| formula | symmetry | system | functional | remark | surface energy per unit area [J/m^2] |
|---|---|---|---|---|---|
| HfWN2 (11-20) surface | No. 187 | t_film = 5.9 Å | PBE | - | 2.35 |
| orthorhombic nickel germanide (100) surface | No. 62 | t_film = 8.1 Å | SevenNet-l3i5 (machine-learned potential) | - | 1.34 |
| Sn3SeTe2 (10-10) surface | No. 164 | t_film = 15.1 Å | PW91 | doubtful: it includes the strain energy of another functional's geometry | 0.26 |
| antifluorite sodium telluride (111) surface | - | t_film = 8.4 Å | rSCAN | doubtful: it includes the strain energy of another functional's geometry | 0.21 |